Calculated properties

| Formula | Space group | Case | Functional | Remark | Hole mass (harmonic mean over directions) [m_e] |
|---|---|---|---|---|---|
| Ge1 N2 O1 Si1 | Cc | under uniaxial strain of -2% in the [010] direction | GLLB-SC | doubtful | 2.117 |
| AgBiSeTe | R3m | - | PBE | - | 0.259 |
| Ga2 In1 Sb3 | R3 | - | mBJ | - | 0.094 |
| Ga3 N7 Sc3 Y1 | R3m | constrained to the YSc$_3$In$_3$N$_7$ lattice | PBEsol | - | 0.595 |